Crystal  Space group  Theory  Remark  Maximum zone-center phonon frequency (no LO-TO splitting) [cm-1]
AlGe2O7Sc  C2  PBEsol  without LO-TO splitting  916